{"compound": "Cu3Al", "space_group": "Pmmn", "system": "free-standing 0.39 nm thick (010) film, with the a axis shorter than b, 3 atomic layers, both faces Al/Cu-terminated", "method": "RPBE on rescaled r2SCAN geometries", "remark": "this method missed its lab check on elements' work functions", "Φ [eV]": 4.08}
{"compound": "Ag(111) slab, initially bare, with F surface coverage of 20.8 atoms per square nanometre", "system": "periodic surface cell, 0.86 nm² in area", "method": "r2SCAN+rVV10", "remark": "a rebuilt layer, which a real surface needn't reach; this method missed its lab check on level shifts", "electron work function [eV]": 7.01, "modification-induced work function change, ΔΦ [eV]": 2.51}
{"compound": "Al₃Hf", "space_group": "I4/mmm, #139", "system": "freestanding 1.16 nm thick membrane with (101) surface orientation, made, D0_22, 13-layer slab, both surfaces Al-terminated, cleavage plane 0.90 Å above the next Al plane", "method": "PBEsol on rescaled r2SCAN geometries", "remark": "this method missed its lab check on elements' work functions; partly reconstructed from the ideal cut", "Φ [eV]": 4.17}
{"compound": "rhodium silicide", "space_group": "Pnma, #62", "system": "freestanding 0.46 nm thick membrane with (010) surface orientation, made, 3-atomic-layer-thick film", "method": "r2SCAN", "remark": "this method missed its lab check on elements' work functions; magnetic here, unlike the bulk, perhaps spuriously", "Φ [eV]": 4.83}